CdC5ONH5Cl2 (C2/c), hole transport / r2SCAN + SOC / thermoelectric power (TEP) at room temperature with doping of 1e+18 per cubic centimetre 697 uV/K / thermoelectric power (TEP) at room temperature with doping of 1e+19 per cubic centimetre 499 uV/K / thermoelectric power (TEP) at room temperature with doping of 1e+20 per cubic centimetre 303 uV/K / thermoelectric power (TEP) at room temperature with doping of 1e+21 per cubic centimetre 115 uV/K
Ba2Sr(AsO4)2 (R-3m), hole transport / r2SCAN + SOC / thermoelectric power (TEP) at room temperature with doping of 1e+18 per cubic centimetre 709 uV/K / thermoelectric power (TEP) at room temperature with doping of 1e+19 per cubic centimetre 511 uV/K / thermoelectric power (TEP) at room temperature with doping of 1e+20 per cubic centimetre 316 uV/K / thermoelectric power (TEP) at room temperature with doping of 1e+21 per cubic centimetre 140 uV/K
SbO(PO4) (C2/c), holes / HSE06 + SOC / thermoelectric power (TEP) at room temperature with doping of 1e+18 per cubic centimetre 714 uV/K / thermoelectric power (TEP) at room temperature with doping of 1e+19 per cubic centimetre 516 uV/K / thermoelectric power (TEP) at room temperature with doping of 1e+20 per cubic centimetre 323 uV/K / thermoelectric power (TEP) at room temperature with doping of 1e+21 per cubic centimetre 150 uV/K
LaMoO5 (P2_1/c), hole transport / r2SCAN + SOC (remark: The holes are so heavy that they may hop rather than move in bands, which the calculation assumes) / thermoelectric power (TEP) at room temperature with doping of 1e+18 per cubic centimetre 781 uV/K / thermoelectric power (TEP) at room temperature with doping of 1e+19 per cubic centimetre 582 uV/K / thermoelectric power (TEP) at room temperature with doping of 1e+20 per cubic centimetre 383 uV/K / thermoelectric power (TEP) at room temperature with doping of 1e+21 per cubic centimetre 176 uV/K
Ca5Nb4O15 (P-3m1), n-type carriers / r2SCAN + SOC / thermoelectric power (TEP) at room temperature with doping of 1e+18 per cubic centimetre -613 uV/K / thermoelectric power (TEP) at room temperature with doping of 1e+19 per cubic centimetre -420 uV/K / thermoelectric power (TEP) at room temperature with doping of 1e+20 per cubic centimetre -257 uV/K / thermoelectric power (TEP) at room temperature with doping of 1e+21 per cubic centimetre -122 uV/K
Ba2MgBi2 (Ibam), hole transport / r2SCAN + SOC (remark: The undoped crystal's own electrons and holes change the coefficient by 10 μV/K or more up to 10¹⁸ per cm³ at 600 K and up to 10¹⁹ at 900 K, and the second set's often at heavier doping and lower temperature too. Those values hang on the gap, and on giving electrons and holes the same relaxation time. r2SCAN usually makes a gap too narrow. HSE06 gives these bands a gap of 0.51 eV) / thermoelectric power (TEP) at room temperature with doping of 1e+18 per cubic centimetre 433 uV/K / thermoelectric power (TEP) at room temperature with doping of 1e+19 per cubic centimetre 246 uV/K / thermoelectric power (TEP) at room temperature with doping of 1e+20 per cubic centimetre 111 uV/K / thermoelectric power (TEP) at room temperature with doping of 1e+21 per cubic centimetre 34 uV/K
GaNbO4 (Pnc2), electrons / r2SCAN + SOC / thermoelectric power (TEP) at room temperature with doping of 1e+18 per cubic centimetre -764 uV/K / thermoelectric power (TEP) at room temperature with doping of 1e+19 per cubic centimetre -566 uV/K / thermoelectric power (TEP) at room temperature with doping of 1e+20 per cubic centimetre -370 uV/K / thermoelectric power (TEP) at room temperature with doping of 1e+21 per cubic centimetre -189 uV/K
Y3TaO7 (P-1), hole transport / r2SCAN + SOC / thermoelectric power (TEP) at room temperature with doping of 1e+18 per cubic centimetre 690 uV/K / thermoelectric power (TEP) at room temperature with doping of 1e+19 per cubic centimetre 492 uV/K / thermoelectric power (TEP) at room temperature with doping of 1e+20 per cubic centimetre 297 uV/K / thermoelectric power (TEP) at room temperature with doping of 1e+21 per cubic centimetre 123 uV/K
Mg2CdZnO4 (I-42m), hole transport / r2SCAN + SOC / thermoelectric power (TEP) at room temperature with doping of 1e+18 per cubic centimetre 680 uV/K / thermoelectric power (TEP) at room temperature with doping of 1e+19 per cubic centimetre 482 uV/K / thermoelectric power (TEP) at room temperature with doping of 1e+20 per cubic centimetre 288 uV/K / thermoelectric power (TEP) at room temperature with doping of 1e+21 per cubic centimetre 124 uV/K
Bi2O2(SO4) (C2/c), n-type carriers / r2SCAN + SOC / thermoelectric power (TEP) at room temperature with doping of 1e+18 per cubic centimetre -524 uV/K / thermoelectric power (TEP) at room temperature with doping of 1e+19 per cubic centimetre -328 uV/K / thermoelectric power (TEP) at room temperature with doping of 1e+20 per cubic centimetre -151 uV/K / thermoelectric power (TEP) at room temperature with doping of 1e+21 per cubic centimetre -59 uV/K
CsCdBr3 (P6_3/mmc), hole transport / r2SCAN + SOC / thermoelectric power (TEP) at room temperature with doping of 1e+18 per cubic centimetre 564 uV/K / thermoelectric power (TEP) at room temperature with doping of 1e+19 per cubic centimetre 370 uV/K / thermoelectric power (TEP) at room temperature with doping of 1e+20 per cubic centimetre 212 uV/K / thermoelectric power (TEP) at room temperature with doping of 1e+21 per cubic centimetre 89 uV/K
BiP5 (P2_1/m), hole transport / HSE06 + SOC / thermoelectric power (TEP) at room temperature with doping of 1e+18 per cubic centimetre -20 uV/K / thermoelectric power (TEP) at room temperature with doping of 1e+19 per cubic centimetre -12 uV/K / thermoelectric power (TEP) at room temperature with doping of 1e+20 per cubic centimetre 52 uV/K / thermoelectric power (TEP) at room temperature with doping of 1e+21 per cubic centimetre 16 uV/K
LiLaP4O12 (C2/c), holes / HSE06 + SOC (remark: The holes are so heavy that they may hop rather than move in bands, which the calculation assumes) / thermoelectric power (TEP) at room temperature with doping of 1e+18 per cubic centimetre 820 uV/K / thermoelectric power (TEP) at room temperature with doping of 1e+19 per cubic centimetre 622 uV/K / thermoelectric power (TEP) at room temperature with doping of 1e+20 per cubic centimetre 424 uV/K / thermoelectric power (TEP) at room temperature with doping of 1e+21 per cubic centimetre 225 uV/K
Rb2KRhF6 (Fm-3m), electrons / r2SCAN + SOC / thermoelectric power (TEP) at room temperature with doping of 1e+18 per cubic centimetre -734 uV/K / thermoelectric power (TEP) at room temperature with doping of 1e+19 per cubic centimetre -536 uV/K / thermoelectric power (TEP) at room temperature with doping of 1e+20 per cubic centimetre -338 uV/K / thermoelectric power (TEP) at room temperature with doping of 1e+21 per cubic centimetre -147 uV/K
KVO2(SeO4)·3H2O (P2_1), hole transport / r2SCAN + SOC (remark: The holes are so heavy that they may hop rather than move in bands, which the calculation assumes) / thermoelectric power (TEP) at room temperature with doping of 1e+18 per cubic centimetre 779 uV/K / thermoelectric power (TEP) at room temperature with doping of 1e+19 per cubic centimetre 581 uV/K / thermoelectric power (TEP) at room temperature with doping of 1e+20 per cubic centimetre 382 uV/K / thermoelectric power (TEP) at room temperature with doping of 1e+21 per cubic centimetre 177 uV/K
RbSn2Cl5 (I4/mcm), n-type carriers / r2SCAN + SOC / thermoelectric power (TEP) at room temperature with doping of 1e+18 per cubic centimetre -512 uV/K / thermoelectric power (TEP) at room temperature with doping of 1e+19 per cubic centimetre -314 uV/K / thermoelectric power (TEP) at room temperature with doping of 1e+20 per cubic centimetre -124 uV/K / thermoelectric power (TEP) at room temperature with doping of 1e+21 per cubic centimetre -70 uV/K
BiScO3 (R3c), holes / r2SCAN + SOC / thermoelectric power (TEP) at room temperature with doping of 1e+18 per cubic centimetre 821 uV/K / thermoelectric power (TEP) at room temperature with doping of 1e+19 per cubic centimetre 622 uV/K / thermoelectric power (TEP) at room temperature with doping of 1e+20 per cubic centimetre 424 uV/K / thermoelectric power (TEP) at room temperature with doping of 1e+21 per cubic centimetre 229 uV/K
BaSe2F10 (C2/c), electrons / HSE06 + SOC / thermoelectric power (TEP) at room temperature with doping of 1e+18 per cubic centimetre -670 uV/K / thermoelectric power (TEP) at room temperature with doping of 1e+19 per cubic centimetre -472 uV/K / thermoelectric power (TEP) at room temperature with doping of 1e+20 per cubic centimetre -278 uV/K / thermoelectric power (TEP) at room temperature with doping of 1e+21 per cubic centimetre -104 uV/K
In3AsTe3 (Cm), holes / HSE06 + SOC / thermoelectric power (TEP) at room temperature with doping of 1e+18 per cubic centimetre 426 uV/K / thermoelectric power (TEP) at room temperature with doping of 1e+19 per cubic centimetre 243 uV/K / thermoelectric power (TEP) at room temperature with doping of 1e+20 per cubic centimetre 112 uV/K / thermoelectric power (TEP) at room temperature with doping of 1e+21 per cubic centimetre 23 uV/K
PdP2 (C2/c), holes / r2SCAN + SOC (remark: The undoped crystal's own electrons and holes change the coefficient by 10 μV/K or more up to 10¹⁸ per cm³ at 600 K and up to 10¹⁹ at 900 K, and the second set's often at heavier doping and lower temperature too. Those values, of which some even have their sign reversed, hang on the gap, and on giving electrons and holes the same relaxation time. r2SCAN usually makes a gap too narrow. HSE06 gives these bands a gap of 0.99 eV) / thermoelectric power (TEP) at room temperature with doping of 1e+18 per cubic centimetre 612 uV/K / thermoelectric power (TEP) at room temperature with doping of 1e+19 per cubic centimetre 415 uV/K / thermoelectric power (TEP) at room temperature with doping of 1e+20 per cubic centimetre 224 uV/K / thermoelectric power (TEP) at room temperature with doping of 1e+21 per cubic centimetre 76 uV/K
AsTeSe3 (P21/m), electrons / r2SCAN + SOC (remark: The undoped crystal's own electrons and holes change the coefficient by 10 μV/K or more up to 10²¹ per cm³ at 300 K, up to 10²¹ at 600 K and up to 10²¹ at 900 K, and the second set's often at heavier doping and lower temperature too. Those values, of which some even have their sign reversed, hang on the overlap, and on giving electrons and holes the same relaxation time. r2SCAN can close a real gap. HSE06 gives these bands no gap) / thermoelectric power (TEP) at room temperature with doping of 1e+18 per cubic centimetre 1 uV/K / thermoelectric power (TEP) at room temperature with doping of 1e+19 per cubic centimetre 1 uV/K / thermoelectric power (TEP) at room temperature with doping of 1e+20 per cubic centimetre 2 uV/K / thermoelectric power (TEP) at room temperature with doping of 1e+21 per cubic centimetre -1 uV/K
Al2AsP (P-4m2), holes / r2SCAN + SOC / thermoelectric power (TEP) at room temperature with doping of 1e+18 per cubic centimetre 520 uV/K / thermoelectric power (TEP) at room temperature with doping of 1e+19 per cubic centimetre 328 uV/K / thermoelectric power (TEP) at room temperature with doping of 1e+20 per cubic centimetre 164 uV/K / thermoelectric power (TEP) at room temperature with doping of 1e+21 per cubic centimetre 59 uV/K
Cu2ZrSe3 (C2/m), electrons / HSE06 + SOC / thermoelectric power (TEP) at room temperature with doping of 1e+18 per cubic centimetre -494 uV/K / thermoelectric power (TEP) at room temperature with doping of 1e+19 per cubic centimetre -298 uV/K / thermoelectric power (TEP) at room temperature with doping of 1e+20 per cubic centimetre -126 uV/K / thermoelectric power (TEP) at room temperature with doping of 1e+21 per cubic centimetre -16 uV/K
Ta3S2 (Aem2), electrons / r2SCAN + SOC (remark: The undoped crystal's own electrons and holes change the coefficient by 10 μV/K or more up to 10²⁰ per cm³ at 300 K, up to 10²⁰ at 600 K and up to 10²¹ at 900 K, and the second set's often at heavier doping and lower temperature too. Those values, of which some even have their sign reversed, hang on the overlap, and on giving electrons and holes the same relaxation time. r2SCAN can close a real gap. HSE06 gives these bands no gap) / thermoelectric power (TEP) at room temperature with doping of 1e+18 per cubic centimetre 4 uV/K / thermoelectric power (TEP) at room temperature with doping of 1e+19 per cubic centimetre -1 uV/K / thermoelectric power (TEP) at room temperature with doping of 1e+20 per cubic centimetre -42 uV/K / thermoelectric power (TEP) at room temperature with doping of 1e+21 per cubic centimetre -19 uV/K